crystal; space group; case; functional; remark; result
cubic In2O3; -; Hf–N defect pair (Hf_{In}–N_{O}), charge 0, C1 symmetry, local vibrational mode: the only one; r2SCAN; its lab check passed, but had no case like this; "ω_harm 718 1/cm; harmonic vibrational frequency with the defect's ¹⁴N replaced by ¹⁵N 702 1/cm"
surface reaction SiH2Cl(ads) → SiHCl(ads) + H(ads) on ScSi(010) with mixed Sc/Si termination (c < a < b); -; -; harmonic transition-state theory on RPBE//rev-vdW-DF2; "the barrier may be far too high, as the top wasn't joined to the reactant; no saddle, as the path falls straight to the products"; "log10(kf/s⁻¹) at 200 °C 6.3; log10(kf/s⁻¹) at 300 °C 7.4; log10(kf/s⁻¹) at 400 °C 8.1"
Ge(100)-(2×1):I with one I on each dimer atom; -; etch step Cl2(g) → Cl (on a further I) + Cl (on the site's own Ge), with none of the surface's bonds parted, and I-I formed (the first reaction of Cl2 near the Ge-Ge dimer bond of (*Ge)2(*GeI)GeI), cell area 1.28 nm²; HSE06-D3(BJ)//r2SCAN+rVV10; not checked against measurements; "adsorption energy of the unreacted molecule (negative = exothermic) -0.26 eV; E(product) − E(separated reactants) 0.36 eV"
amorphous In-Ga oxide (In:Ga = 1:5); -; "O atom (of a hydroxyl; neighbours Ga at 1.84 Å (which has 4 O), Ga at 1.89 Å (5 O); H at 1.027 Å; 1.03 Å from the defect) at interstitial H (charge +1; as a hydroxyl; nearest metals Ga at 2.3 Å, Ga at 2.5 Å, In at 2.8 Å, Ga at 2.8 Å and In at 3.3 Å), 1 eV broadening, energy scale calibrated to ZnO's measured peak"; r2SCAN with half a core hole; "such values missed their lab check; a learned potential made the glass; includes a lasting rearrangement of the glass"; "onset energy of the oxygen K-edge NEXAFS spectrum at the 0.25 Mb level 533.64 eV; O K-edge XAS centroid (528–548 eV) 540.76 eV; energy of the sole O K-edge XANES peak 541.6 eV"
amorphous InGaZnO4 with 6.9 OH groups per square nanometer; -; "reaction O-H* + O-GaEt2* → (O)2GaEt* + C2H6 (later ligand exchange; following O-H* + GaEt3 → O-GaEt2* + C2H6; the grafted Ga is bonded to two O of the surface), surface supercell of 1.16 nm²"; transition-state theory on RPBE//r2SCAN+rVV10; "r2SCAN+rVV10 missed its lab check on barriers; a higher saddle may lie on the way; a lower path may exist; one patch of a glass that a learned potential made"; "log10[k(100 °C)/s⁻¹] -9.6; log10[k(200 °C)/s⁻¹] -5.1; log10[k(300 °C)/s⁻¹] -2.1; log10[k(400 °C)/s⁻¹] 0.0"
a Ge dangling bond (backed by three Ge) near the interface of GeO2 on Ge(001); -; 1.5 Å into the Ge from interface 2, total charge 0, reaction: Ge• + NH3 → Ge-NH2 + H; LC-ωPBE + transition-state theory with a kT/h prefactor; "one path at one site in one model; the bonds that change differ from those named; the released atom ends up bonded, not free; not checked against measurements"; "log10 of the ZPE-corrected forward rate constant in s⁻¹ at 125 °C 3.9; log10 of the ZPE-corrected forward rate constant in s⁻¹ at 400 °C 7.8"
chlorine-terminated Si0.5Ge0.5 (100) in the 2×1 reconstruction with singly capped dimer atoms; -; one impact of a neutral 25 eV Kr atom, incident along the surface normal, aim point 0.1 Å from the topmost Si, trajectory 0.64 Å from Cl (1.9 Å above the top) and 0.10 Å from a top Si, T = 0 K, depth measured down from the topmost host atom (negative above); r2SCAN molecular dynamics; one trajectory, not a mean; "kinetic energy of the impinging particle at a simulation time of 57.8 fs 5.47 eV; kinetic energy of the impinging particle at a simulation time of 76.2 fs 4.34 eV; kinetic energy of the impinging particle at a simulation time of 132.5 fs 0.75 eV; kinetic energy of the impinging particle at a simulation time of 216.5 fs 0.85 eV; kinetic energy of the impinging particle at a simulation time of 258.5 fs 1.04 eV; kinetic energy of the impinging particle at a simulation time of 336.5 fs 1.16 eV"
reaction of [Ce(H2O)8]³⁺ with NO3⁻ in water to give [Ce(NO3)(H2O)7]²⁺ and H2O; -; ligand, in any protonation state: nitrate; r2SCAN-D4/SMD//B3LYP-D4 with 12 explicit outer waters; "the same calculation in ωB97M-V/SMD missed its lab check; the method's mean absolute error on like measurements is 2.9 log units; Ce's f orbital was held fixed, which can move it by several kJ/mol"; log stability constant (log₁₀ K) at 25 °C 5.0
CuAl2; I4/mcm; Mn-C pair (Mn on Cu's site and interstitial C), θ phase structure, 96-site supercell, 2.15 Å apart, sharing 2 host neighbours, C beside 4 Al; PBEsol on rescaled r2SCAN geometries; "not checked against measurements; the functionals find different magnetic states"; pair binding energy (positive when binding is favorable) 0.460 eV
an N dangling bond (backed by two Si) with S in place of the N near the interface of Si3N4 on the polar faces of GaN; -; 2.7 Å into the amorphous Si3N4 from interface 1, the Ga face, (0001), of GaN against Si3N4; r2SCAN; "one site in one model; a metastable level in HSE06; the glass itself may hold the carrier; the same calculation in HSE06 missed its lab check"; trap energy ET − EV for the +2/+1 transition, with respect to the GaN valence band 0.76 eV
cubic rocksalt (B1) AlN with lithium and phosphorus substituting 12.5% and 12.5% of the cations, respectively; -; zero stress, one Al36Li6P6N48 special quasirandom structure (SQS); HSE06 on r2SCAN+rVV10 geometries; the same calculation in r2SCAN+rVV10 missed its lab check; energy referenced to the wurtzite polymorph 203.6 meV per formula unit
Al; Fm-3m, no. 225; Si impurity on the (111) surface, unreconstructed vicinal (332) surface, close-packed B-type steps (triangular microfacet), terrace width 13.1 Å, Si adatom in an fcc hollow site on the terrace, one per 8.5 Å of step length; PBEsol; "not checked against measurements; on a coarse k-mesh"; energy relative to the most stable adatom site on the terrace 0.03 eV
bare, unpassivated (110) RuAl; -; "F atom (bonded to Ta; F-Ta 1.88 Å) of intact adsorbed TaF5, at a coverage of 1.00/nm²"; PBEsol ΔSCF on r2SCAN+rVV10 geometries; "not checked against measurements; a charge-transfer final state, so the main line may lie higher"; ΔEB(F 1s) + Φ(adsorbate-free surface), relative to the average over 5 F bonded to Ta in gaseous TaF5 -4.20 eV
a shorted capacitor of polar (Pca21) HfO2 (001) between Ti-ended TiN(111) electrodes; -; 8 cation planes thick, rock-salt TiN strained to fit the film, abrupt single-domain model, polarization counted from cubic fluorite, with 1/2 F added for each outermost cation at its top interface, polarized toward the top interface; r2SCAN+rVV10; not checked against measurements; "zero-field out-of-plane polarisation of the structure at the film centre, referenced to the cubic fluorite phase 51.8 μC cm⁻²; displacement field D in the middle of the film 51.0 μC cm⁻²; out-of-plane strain at the film centre with respect to bulk constrained to the same in-plane lattice 0.0 %; mean out-of-plane polar shift between the cation and anion sublattices in the bulk 0.29 angstrom"
amorphous InGaZnO_x (In/Ga/Zn molar ratio 4/2/3); -; "O atom (bonded to 2 In and 1 Ga; 3.28 Å from the defect) at an O vacancy with one H 3.5 Å away (charge -1; as H on metal; the missing O was bonded to 3 In and 1 Zn; the metals nearest to the vacant site are In at 1.9 Å, In at 2.2 Å, In at 2.2 Å, In at 2.4 Å and Zn at 2.9 Å)"; LAK on r2SCAN geometries; "such values missed their lab check; a learned potential made the glass; it may ionize in a larger cell; metals trap two of the electrons, and in HSE06 such forms are almost never as stable as charge +1"; ¹⁷O QCC (C_Q) 4.84 MHz
hydroxylated wurtzite ZnO(0001), with 5.6 bridging OH per nm²; -; ordered monolayer of the silanetriol C18H40O3Si (O-H* + R-Si(OH)3 → O-Si(OH)2R* + H2O, R = octadecyl), grafting density 3.7 molecules/nm², 2 per simulation cell; rev-vdW-DF2; "this kind of calculation missed its lab check; the polar slab has an unscreened field; the silanes aren't cross-linked; protons moved, so the layer isn't quite the equation's product; includes a rearrangement of the surface"; d_SAM (top uncoated-surface atom to top adsorbate atom, excl. H) 16.8 angstrom
TiAl2; Cmmm, no. 65; N–vacancy defect pair (N_{i}–V_{Al}), V_Al on the 2b site, cell setting with a < b; r2SCAN; not checked against measurements; "defect formation energy relative to the lowest-energy N site at the Al-rich limit where a native defect becomes spontaneous 1.57 eV; defect formation energy relative to the lowest-energy N site at the Ti-rich limit where a native defect becomes spontaneous 0.80 eV; ΔEf relative to the most stable N site (midpoint chemical potentials) 1.18 eV"
Nb atom dissolved interstitially in amorphous TiN; -; relaxed from the largest voids, site-averaged; r2SCAN; "not checked against measurements; a learned potential made the glass; the glass settled further at some sites"; E_sol vs. bulk Nb 0.36 eV
W; Pm-3n, no. 223; diffusion of interstitial Cl, p(Cl2) = 1 bar, dilute-solution approximation, compound formation neglected; RPBE + harmonic transition-state theory on rescaled r2SCAN geometries and vibrations; not checked against measurements; "base-10 logarithm of the permeability in atoms per meter per second at 100 °C -82.9; base-10 logarithm of the permeability in atoms per meter per second at 400 °C -38.1; base-10 logarithm of the permeability in atoms per meter per second at 800 °C -17.3"
α-GaN; -; Fe–Li defect pair (Fe_{Ga}–Li_{Ga}), charge -2, spin 5/2, about Cs symmetry, nucleus: Fe with 4 N at 1.88 to 2.02 Å, part of the defect and with the most spin; r2SCAN on HSE06 geometries; "transition-metal guests' couplings missed their lab check; the orbital term is left out, and may be large"; "⁵⁷Fe Fermi contact coupling -9.56 MHz; ⁵⁷Fe dipolar hyperfine parameter A_dip (A∥ = A_iso + 2A_dip) -0.20 MHz"
the gas-phase oxygen transfer Cu(hfac) + N2O → CuO(hfac) + N2; -; hfac: hexafluoroacetylacetonate; ωB97M-V on a saddle from the learned potential OrbMol-v2; "not checked against measurements; DFT didn't confirm this saddle; a far lower saddle may exist"; ZPE-uncorrected energy of TS 1 of 2 relative to separated reactants, triplet path 166.5 kJ mol⁻¹
H_O-doped α-Ga2O3 (R-3c) at 2.08% O-site occupancy (1.3×10^21 cm^-3); -; periodic charge-neutral doping, pristine r2SCAN lattice constants, SOC not included; HSE06 on r2SCAN geometries; "this method missed its lab check; the Fermi level is uncertain"; Fermi energy EF above the valence-band maximum (VBM) 5.665 eV
amorphous In-Zn-O with In:Zn = 2:1; -; "O atom (bonded to 4 In; 2.83 Å from the defect) at interstitial H (charge +1; as a hydroxyl; nearest metals Zn at 2.4 Å, In at 2.6 Å, In at 2.8 Å, In at 2.8 Å and In at 3.4 Å)"; r2SCAN; "such values missed their lab check; a learned potential made the glass; includes a lasting rearrangement of the glass"; "¹⁷O QCC (C_Q) 2.12 MHz; electric field gradient asymmetry parameter 0.40"
bare, unpassivated (110) NiAl; -; "C atom (bonded to 2 H and 2 C; one of 2 alike) of intact adsorbed BuSH, at a coverage of 1.08/nm²"; PBEsol ΔSCF on r2SCAN+rVV10 geometries; "not checked against measurements; the hole is probably overscreened in this small cell"; core-level C 1s binding-energy shift (relative to C bonded to 2 H and 2 C in gaseous BuSH, the lower in binding energy of 2 such, after adding the adsorbate-free surface's work function) -0.78 eV
bare Rh(111) surface; -; "C atom (in C4CrO4; bonded to O and Cr, and to Rh of the surface; C-O 1.17 Å, C-Cr 2.02 Å, C-surface Rh 2.03 Å) of reacted Cr(CO)6 (split into C4CrO4 (on Rh) and 2 × CO (on Rh)), at a coverage of 1.01/nm²"; r2SCAN+rVV10; other products may be lower; height along the surface normal, measured from the adsorbate-free slab's topmost heavy atom 2.3 angstrom
one excess Rh atom in hydrogenated a-SiN at 20 at.% H; -; charge state 0, averaged over cells; r2SCAN; the glass is a bond-switching model; strain energy of the amorphous host at the migration saddle point 1.39 eV
hydrolysis of the Si–O bond in the SiO2 cluster model Si(OSiH3)F2-OSiH3 by H2O in aqueous solution; -; associative mechanism, in pure water, 4 extra water molecules treated explicitly; r2SCAN-D4/SMD//B3LYP-D4; "this method missed its lab check; the change with temperature is unreliable"; "common logarithm of the transition-state theory (TST) rate per bond per second in pure water at 80 °C 5.0; common logarithm of the transition-state theory (TST) rate per bond per second in pure water at 160 °C 4.7"
SnZn2O4; P4122, no. 91; Pd substituting for Zn (Pd_{Zn}), site 4a, first coordination shell 6 × O, average site–O distance 2.13 Å; HSE06; "less sure for a partly filled d or f shell; the host's gap may be too narrow"; "trap level Et − Ev (+/2+) 1.67 eV; trap depth Ec − Et (+/2+) 1.64 eV; trap level Et − Ev (0/+) 2.59 eV; donor ionization energy (0/+) 0.72 eV"
an adatom of Au on free-standing monolayer MoSi2N4; -; -; HSE06; such sites, shapes and spins missed their lab check; "Δz of Au above the outermost atomic plane (q = 0) 2.61 angstrom; Bader net charge on gold in charge state 0 -0.07 e; net spin magnetic moment (q = -1) 0.0 μB; nearest-neighbour Au–Si distance in charge state -1 2.30 angstrom; Δz of Au above the outermost atomic plane (q = -1) 2.85 angstrom; Bader net charge on gold in charge state -1 -0.67 e"
gaseous Mo(NCMe)2; -; name: bis(acetonitrile)molybdenum; PBE0-D3(BJ)//ωB97X-D3(BJ); not checked against measurements; "vertical ionization energy 7.56 eV; adiabatic IP (cation undergoes rearrangement) 5.32 eV; E(neutral) − E(anion) with both at the neutral equilibrium geometry 0.70 eV; first VDE of the corresponding monoanion 1.86 eV"
[Zr(C2H4NO2)(OH)2(H2O)3]⁺ in aqueous solution; -; "pentagonal bipyramidal, singlet, ligand bound by 1 amine N and 1 carboxyl O; ligand, in any protonation state: glycinate"; ωB97M-V/SMD//B3LYP-D4 with no outer waters; -; "highest occupied molecular orbital (HOMO) energy -10.438 eV; lowest unoccupied molecular orbital (LUMO) energy (state may be diffuse) 0.457 eV; implicit solvation energy -417.0 kJ mol⁻¹; dipole moment about the center of mass 20.24 D"
dissociation of adsorbed O3 into adsorbed O2 and O on the Ru(0001) surface precovered with 1.9 MeCp ligands per nm²; -; A = 1.59 nm²; rev-vdW-DF2; "this method missed its lab check on clean surfaces' barriers; no saddle, as the path falls straight to the products; a reactant or product has no intact minimum"; top of the proposed energy profile, with the gas-phase reactant as the zero of energy -3.78 eV